Task: estimate the DFT (r2SCAN) result for MnPd6Cu2 [C2/m, No. 12].
Answer: partial DOS of Mn 3d states at EF per eV and Mn atom 0.12, partial DOS of Pd 4d states at EF per eV and Pd atom 0.66 and partial DOS of Cu 3d states at EF per eV and Cu atom 0.21

Q: What does DFT (r2SCAN) give for ZrIr2Si2 [P4/nmm, No. 129]?
A: The avg. Bader charge (Zr) is 1.80 e, the avg. Bader charge (Ir) is -2.35 e and the avg. Bader charge (Si) is 1.45 e.

Task: estimate the DFT (r2SCAN) result for Y6Mg5Ga [Cmmm, No. 65].
Answer: volume per atom 26.7 Å³ per atom

Task: estimate the r2SCAN+rVV10 result for ytterbium tribromide (YbBr3) [R-3, No. 148].
Answer: bromine electric field gradient (Vzz) -11.6 ×10²¹ V/m², EFG asymmetry parameter η at the Br site 0.28, magnitude of e²qQ/h at the Br site 86.4 MHz and position of the highest-frequency peak in the bromine NQR spectrum 43.8 MHz

Q: What does r2SCAN+rVV10 give for CoSeI [Pmmn, No. 59]?
A: The volume per atom is 23.9 Å³ per atom.

Q: What does DFT (r2SCAN) give for InSn4 [Immm, No. 71]?
A: The reflectance (λ = 450 nm) is 86 %, the reflectance (λ = 550 nm) is 85 %, the reflectance (λ = 633 nm) is 83 % and the reflectance (λ = 650 nm) is 82 %.

Q: What does hybrid DFT (HSE06) give for Sn3O2F2 [Pnma, No. 62]?
A: The calculated lowest direct bandgap is 3.39 eV, the calculated band gap with SOC is 3.20 eV and the calculated smallest direct gap including spin–orbit coupling (SOC) is 3.38 eV.

Task: estimate the r2SCAN+rVV10 result for CdAt2 [R-3m, No. 166].
Answer: mean Cd Bader volume 19.9 Å^3 and mean At Bader volume 48.1 Å^3

Q: What does DFT (r2SCAN) give for Ba3CdRuO6 [R-3c, No. 167]?
A: The E_above_hull is 0.0 meV per atom, the cohesive energy is 5.01 eV atom⁻¹ and the ρ is 6.75 g/cm³.

Task: estimate the hybrid DFT (HSE06) result for Cs3KHg2H8 [P-3m1, No. 164].
Answer: calculated electronic band gap 4.26 eV

Task: estimate the DFT (r2SCAN) result for BaAu6Al [P4/mmm, No. 123].
Answer: reflectance (λ = 450 nm) 47 %, reflectance (λ = 550 nm) 65 %, reflectance (λ = 633 nm) 71 % and reflectance (λ = 650 nm) 72 %

Q: What does DFT (r2SCAN) give for Ba3Ag2Zn [P4/mmm, No. 123]?
A: The 5p orbital population per Ba atom (occupied states) is 6.0, the occupied Ba 5p band center relative to the Fermi level is -14.29 eV, the 4d orbital population per Ag atom (occupied states) is 9.9, the occupied Ag 4d band center relative to the Fermi level is -4.84 eV, the 3d orbital population per Zn atom (occupied states) is 10 and the occupied Zn 3d band center relative to the Fermi level is -7.15 eV.